Calculations on the B–Cr complex (B(Si)–Crᵢ) in diamond cubic elemental silicon (total spin moment of 4 μB in the +1 charge state and 5 μB in the 0 charge state) with DFT-HSE06 (remark: such barriers missed their lab check, and real ones can be far lower) yield a Marcus barrier for hole capture in charge state 0 of 0.03 eV.